Crystal, Symmetry, Case, Theory, Remark, Result
Ta₄N₅, "I4/m, No. 87", diffusion of interstitial H, r²SCAN, not checked against measurements, classical migration barrier in the [001] direction (no zero-point correction) 2.00 eV; E_m along [001] (with ZPE) 1.95 eV
CoSi₂(110) slab with one Hf atom substituted at the Si site 3.8 Å below its Co/Si-terminated surface, -, -, BEEF-vdW on rescaled rev-vdW-DF2 geometries, the same calculation in rev-vdW-DF2 missed its lab check on pure metals, substitution energy of Hf for Si relative to bulk Hf and bulk Si 0.35 eV
extra H atom at an interstitial site near the amorphous La₂O₃/amorphous HfO₂ interface, -, "6.3 Å into the amorphous La2O3 from interface 2, bonded to 1 O at charge +1, bonded to 4 La at charge -1", r²SCAN, one site in one model; shallow levels aren't counted; its depth differs with its charge, "q(E_F = E_VBM), a-La₂O₃ 1 e; thermodynamically stable charge state for E_F at the a-La₂O₃ CBM -1 e"
W, Pm-3n, Cr migration by the interstitial mechanism, RPBE on r²SCAN geometries, not checked against measurements; activation energies built on it missed their lab check, migration barrier in all three dimensions 0.78 eV
amorphous indium gallium zinc oxide with an atomic ratio of In:Ga:Zn = 1:2:1, -, "Zn atom (bonded to 4 O; 3.55 Å from the defect) at an O vacancy holding one H (charge -1; as H on metal; the missing O was bonded to 1 In, 1 Ga and 1 Zn; nearest metals Ga at 1.8 Å, Zn at 2.1 Å, In at 2.6 Å, Zn at 3.0 Å and Ga at 3.2 Å)", r²SCAN, "not checked against measurements; a learned potential made the glass; it may ionize in a larger cell; metals trap two of the electrons, and in HSE06 such forms are almost never as stable as charge +1; without the cell's charged background, about 0.2 eV higher per unit of positive charge; with the core hole its sign may differ", "ΔE_B(Zn 1s, initial state) with respect to the pristine-film Zn average -0.24 eV; initial-state ΔBE(Zn 1s) vs. the same atom without the defect -0.07 eV"
HfSiO4, I41/amd, "Ti on Hf's site next to interstitial H, in its lowest form at each charge", r²SCAN, the pair may not be bound; the supercell may bias an open shell's anisotropy; not checked against measurements, "biaxial strain coefficient of the formation energy ((001) plane, tensile strain positive) in charge state -2, Fermi energy at the valence-band maximum 34 meV/%; strain derivative of the defect formation energy for uniaxial stress along [100] (tensile strain positive), charge state -2, E_F at the VBM, minimum over defect orientations -9 meV/%; maximum strain derivative of the defect formation energy over orientations, uniaxial tension along [100], charge state -2, Fermi level at the VBM 41 meV/%"
Co substituting for Al at the coincidence interface of NiAl(110) with Si-terminated 3C-SiC(111), -, "one solute atom per 1.16 nm², matched at 10:14 surface cells, rotated by 10.9°, SiC strained by 1.4% and -0.6%", r²SCAN, "not checked against measurements; an idealized interface, with no sites tried inside the SiC; includes a transfer of charge that parted faces wouldn't have", solute energy on the SiC fracture surface minus that on a substitutional site in bulk NiAl 1.60 eV
"B₂H₆/θ-TaN(0001), bare Ta termination", -, "coverage 1.12 per nm², reacted: split into BH (on Ta), 3 × H (on Ta) and BH2 (on Ta), 5 B-H bonds opened", rev-vdW-DF2, "the same calculation in r2SCAN+rVV10 missed its lab check; the surface is metastable, as it has a lower form", reactive adsorption energy from the gas (negative if exothermic) -6.12 eV
Si-N bond-breaking reaction in wet etching of silicon nitride (modeled as a SiH(OH)₂-NHSiH₃ cluster) by aqueous HF₂⁻ with NH₄⁺, -, "3 further explicit waters, etchant at 1 mol/L, its parts already together, associative path", r²SCAN-D4/SMD//B3LYP-D4, this method missed its lab check, ΔG_PC relative to isolated reactants (T = 25 °C) -30.3 kJ/mol
Ta₂AlC, "P6₃/mmc, No. 194", Zn substitutional on C, r²SCAN, not checked against measurements, "Zn impurity formation energy, referenced to bulk Zn and diamond 5.52 eV"
bare InAs(110) surface, -, "reaction AlMe3 → AlMe2* + Me* (dissociative adsorption), 1.57 nm² cell", transition-state theory on HSE06-D3(BJ)//r²SCAN+rVV10, r2SCAN+rVV10 missed its lab check on barriers, log10 k_ads→TS (k in s⁻¹) at 100 °C 5.8; log10 k_ads→TS (k in s⁻¹) at 200 °C 7.4; log10 k_ads→TS (k in s⁻¹) at 300 °C 8.4; log10 k_ads→TS (k in s⁻¹) at 400 °C 9.1
Al(N(CH₃)₂)(C₂H₅)₂_ads → Al(C₂H₅)₂_ads + N(CH₃)₂_ads on Al-terminated D023-ZrAl₃(110), -, -, harmonic transition-state theory on rev-vdW-DF2, "this method missed its lab check on barriers; a stray imaginary mode, so a lower structure may lie near; a reactant or product has no intact minimum; further bonds break past the saddle", log10 k_f(200 °C) in s⁻¹ 7.7; log10 k_f(300 °C) in s⁻¹ 8.8; log10 k_f(400 °C) in s⁻¹ 9.6; log10 of the reactive sticking coefficient at 300 °C 0.0
reaction Ru(CH2CHCHCH2)(PhEt)* → Ru(PhEt)* + CH2CHCHCH2* on Ru(10-15) precovered with 5.9 O per nm², -, "1.69 nm² cell, PhEt: ethylbenzene", harmonic transition-state theory on r²SCAN+rVV10//rev-vdW-DF2, "the same calculation in rev-vdW-DF2 missed its lab check on clean surfaces' barriers; the layer rearranges into a higher form than its reference, and a lower one may exist; the search may have missed a lower arrangement of the layer; may be too fast, as any rise to the separated fragments isn't counted", "log10 k_f(200 °C) in s⁻¹ 13.0; log10 k_f(300 °C) in s⁻¹ 13.1; log10 k_f(400 °C) in s⁻¹ 13.1; log10 of the reactive sticking probability at 300 °C, assuming no blocking by the layer 0.0"
freestanding 1L h-BN, -, "recoil ejection of N from the surface, kick 25° from the outward normal at a random open azimuth to the N atom, which has 3 N-B bonds to the surface and is outermost, 4.06 nm² cell at 0 K", r²SCAN molecular dynamics, "from the kinematics of one elastic head-on hit from behind, so not a sputtering threshold", binary-collision lower limit on the He ion energy needed for the threshold recoil 29.2 eV; binary-collision lower limit on the Ne ion energy needed for the threshold recoil 20.8 eV; binary-collision lower limit on the Ar ion energy needed for the threshold recoil 26.2 eV; binary-collision lower limit on the Kr ion energy needed for the threshold recoil 41.1 eV; binary-collision lower limit on the Xe ion energy needed for the threshold recoil 57.9 eV; minimum electron kinetic energy needed to reach the recoil threshold 116 keV
glassy Ga₂O₃, -, "reaction Ga-O + NH3 → Ga-NH2 + H-O of one molecule with one Ga-O bond, at one 1.78 Å bond picked for a low transition state, with the attacked Ga bonded to 4 O, and the leaving O to 2 Ga at an angle of 140° to the bond", PBE0-D3(BJ) on r²SCAN+rVV10 geometries, not checked against measurements; a learned potential made the glass; other bonds change too; the search is unsure in glasses with a metal, energy of the pre-reaction complex relative to the gas-phase molecule and the bare glass -0.13 eV
tetragonal barium metatitanate, "P4mm, No. 99", vanadium substitutional on Ti, DD-RSH-CAM, the perfect host is probably unstable at 0 K; a charge may not be stable; this method missed its lab check on levels, "E_ZPL (hole capture, initial charge -1) 2.36 eV; relaxation energy for hole capture in charge state -1 1.46 eV; average phonon energy ⟨ħω⟩ for hole trapping at a defect of charge -1 75 meV; lower bound to the Huang-Rhys S factor for hole capture at a centre in charge state -1 19.5; classical activation barrier to radiationless hole capture at a centre of charge -1 0.14 eV; PL band maximum ħω_max for radiative capture of a VBM hole in charge state -1 0.89 eV"
"substrate-free Hf₀.₅Zr₀.₅O₂ film 2 cation layers thick, cut parallel to the (001) plane of the tetragonal P42/nmc crystal", -, "indexed on a 3.6 × 3.6 × 5.2 Å cell, Hf and Zr in alternate planes, with 2 H2O taken up on each face per 26 Å² cell", r²SCAN+rVV10, not checked against measurements; it may have no barrier to the lower form; sensitive to the arrangement of H; only metastable, "eff. coordination no., cation layer 1 from the higher-vacuum-level side 7.5; eff. coordination no., cation layer 2 from the higher-vacuum-level side 6.9"
gas-phase ligand exchange between MoI₄ and SiCl₄ to form MoClI₃ and SiCl₃I, -, -, ωB97X-D3(BJ), -, entropy of activation at 298 K and 1 bar relative to the separated reactants on the triplet path -171.2 J/(mol K); ZPE(TS) − ZPE(separated reactants) for the triplet channel 1.6 kJ/mol
"GaN(0001), with three Cl for every four top Ga atoms", -, "reaction Ga(CH3)* + Cl* + CH4(g) → Ga(CH3)2* + HCl(g) at a top Ga atom (originally bonded to 3 N and 2 Cl), 1.05 nm² cell", rev-vdW-DF2//r²SCAN+rVV10, not checked against measurements; a state may be metastable; the polar slab has an unscreened field, ΔE_uptake of the ligand 3.93 eV
the gas-phase silylation YCl3 + SiHCl3 → Y(SiCl3)Cl2 + HCl, -, -, ωB97X-D3(BJ), a species has a lower isomer; an atom bridges the metal and another atom in the product, length of the newly formed Y–Si bond in the first product 2.80 Å; Y–Si Mayer bond order in the first product (new bond) 0.58; charge on Y in the first product from Hirshfeld population analysis 0.68 e
a-HfO₂ with OH coverage of 6.7 nm⁻², -, "Si atom (bonded to 3 Cl and Si, and to 2 O of the surface) of intact adsorbed Si2Cl6, coverage 0.84 per nm²", r²SCAN+rVV10, "one small patch, and a learned potential made the glass; at best metastable, as a reacted form is lower", Si-Cl bond length (min) 2.21 Å; d_max(Si–Cl) 2.38 Å; r(Si-Si) 2.37 Å; closest Si–O contact distance to the surface 1.76 Å; max. Si-O bond length (adsorbate-substrate) 1.81 Å; Δz above the uppermost heavy atom of the adsorbate-free surface 0.1 Å
amorphous indium gallium zinc oxide with an atomic ratio of In:Ga:Zn = 3:1:2, -, "Ga atom (bonded to 4 O; 3.77 Å from the defect) at interstitial H (charge -1; as H on metal; nearest metals Zn at 1.6 Å, Zn at 1.8 Å, Zn at 3.0 Å, Zn at 3.6 Å and Ga at 3.7 Å)", r²SCAN, "not checked against measurements; a learned potential made the glass; usually not the lowest form at this charge; includes a lasting rearrangement of the glass; without the cell's charged background, about 0.2 eV higher per unit of positive charge; with the core hole its sign may differ", "ΔE_B(Ga 1s, initial state) with respect to the pristine-film Ga average -0.13 eV; initial-state ΔBE(Ga 1s) vs. the same atom without the defect 0.06 eV"
nonpolar orthorhombic Pbcn Hf₀.₅Zr₀.₅O₂ co-doped with 6.25% Al on the cation sublattice and 3.12% H on the anion sublattice, -, "stress-free, one quasi-random Hf15Zr15Al2O62H2 cell", r²SCAN, not checked against measurements, ΔE relative to the polar Pca2_1 phase 39.4 meV per formula unit
α-quartz SiO₂(101̄0) with a vicinal silanol density of 7.6 nm⁻², -, "etch step (*O)2SiF2 + HF(g) + H2O(g) → (*O)SiF3 + *OH + H2O(g) (HF breaking the Si-O back bond, with H2O as the proton's relay; once the site has reacted with 1 HF), 1.31 nm² cell", RPBE//r²SCAN+rVV10, not checked against measurements; a better way to the gas may need less, energy required to desorb the volatile reaction product -0.49 eV
free-standing (010) slab of polar orthorhombic (Pca21) HfO₂ with 6 cation layers, -, "polar axis c, 2×1 cell, bare, doped with 1 Al for Hf and 1 interstitial H per 53 Å² cell, dopants in the middle layers", LDA on r²SCAN+rVV10 geometries, not checked against measurements; its sign can depend on which middle layer the dopants took, change in vacuum level difference upon doping (initially higher-E_vac face minus initially lower-E_vac face) -0.48 eV
gas-phase ligand exchange between SiH(CH₂CH₃)(CH₃)₂ and Zn(C₂H₅)₂ to form SiH(CH₂CH₃)₂(CH₃) and Zn(C₂H₅)(CH₃), -, -, r²SCAN-D4//ωB97X-D3(BJ), not checked against measurements, ΔH_rxn at 298 K -8.5 kJ/mol
"aqueous cleavage of the Ga-O bond of Ga(OH)2(H2O)-OZn(OH)(H2O)2 (a cluster model of an oxide of In, Ga, Zn or Sn, such as IGZO or ITO) by HF with H3O⁺", -, "3 further explicit waters, etchant at 1 mol/L, its parts already together, a path on which the metal first binds the new group", PBE0-D3(BJ)/SMD//B3LYP-D4, "this method missed its lab check; includes the metal's uptake of water; the metal may hold too few waters; forms with a further bridge, which can be much lower, were left out", "G_rel of the 1st TS (forming Ga–F bond, 25 °C, zero at separated reactants) -39.1 kJ/mol; relative Gibbs energy of TS2 at 25 °C (Ga-O cleavage and 2 H transfers, separated reactants set to zero) -38.2 kJ/mol"
"surface reaction Si₂Cl₆* → SiCl₂SiCl₃* + Cl* over IrSi(011), Si-terminated, axes b < a < c, with a preadsorbed P density of 10.2 per nm²", -, 1.57 nm² cell, harmonic transition-state theory on optB88-vdW//rev-vdW-DF2, "the same calculation in rev-vdW-DF2 missed its lab check on clean surfaces' barriers; the surface itself rearranges; the layer rearranges into a higher form than its reference, and a lower one may exist; an adsorbed state may be short-lived; the saddle has no imaginary mode on a rigid slab; DFT didn't follow the whole path", "log10(k_rev/s⁻¹) at 300 °C, per site at unit coverages 8.8"
"interstitial H near the polar-face SiO₂/4H-SiC interfaces, model 3", -, "2.3 Å into the 4H-SiC from interface 2, the C face, (000-1), of 4H-SiC against SiO2, bonded to 1 C at charge +1, bonded to 3 Si at charge -1", HSE06, one site in one model, "integrated spin density in charge state +1 0.00 μB; shortest interatomic distance from the H atom to a bonded neighbour, C, charge state +1 1.085 Å; intrinsic atomic orbital charge, H atom, q = +1 0.13 e"
Ge(001)-2x1:Cl, -, "reaction SiH2(g) + Cl* → SiH2Cl* (insertion in a surface bond) at a surface Ge atom, 2.56 nm² cell", HSE06-D3(BJ)//r²SCAN+rVV10 with a ωB97M-V cluster correction, not checked against measurements; a structure isn't fully relaxed, "adsorption energy before reaction, E(adsorbed) − E(separated) -0.93 eV"
RhSi (rhodium monosilicide), "Pnma, No. 62", "diffusion of interstitial Br, at rest Br takes a site of Si and pushes that atom out, in the slowest direction, along [100]", r²SCAN+rVV10 + harmonic transition-state theory on rescaled r²SCAN geometries and vibrations, "not checked against measurements; the lowest interstitial has a host atom off its site, which may take a high barrier to reach; the small cell strains the interstitial, raising its energy; the small cell strains the saddle, raising its energy; a lower path may have been missed; most of the impurity would be trapped at vacancies, so a measured diffusivity would be lower", base-10 logarithm of the diffusivity D (m²/s) at 100 °C -39.8; base-10 logarithm of the diffusivity D (m²/s) at 400 °C -25.1; base-10 logarithm of the diffusivity D (m²/s) at 800 °C -18.4; activation energy for diffusion from the Arrhenius slope at 400 °C 2.43 eV; log10 of the diffusion pre-exponential factor D_0 (m²/s) at 400 °C -7.0
rutile tin(IV) oxide, -, "Nb-Zn pair (Nb_Sn–Zn_Sn), charge +1, spin 1, about C1 symmetry, nucleus: Sn with 6 O at 2.03 to 2.08 Å, 4.7 Å from the atom with the most spin", PBEsol on HSE06 geometries, not a gapped ground state in this method; the isotropic part lacks core polarization, Fermi contact term of the ¹¹⁹Sn hyperfine interaction 27.8 MHz; anisotropic ¹¹⁹Sn hyperfine coupling constant b (A∥ = a + 2b) -0.13 MHz